According to r2SCAN meta-GGA, CoFeO2 (space group Aem2) has a max. atomic moment of 3.07 μ_B, a saturation magnetisation μ_0M_s of 0.00 T and a magnitude of the spin polarization at the Fermi level of 0.0 %.
As measured, MnSc2S4 (Fd-3m) has a density of 3.03 g/cm³ (spinel, X-ray density, X-ray diffraction). According to r2SCAN+rVV10, MnSc2S4 (space group Fd-3m) has a ρ of 3.07 g/cm³, an E_hull (compound itself excluded from the hull) of -14 meV/atom and a cohesive energy of 5.37 eV/atom.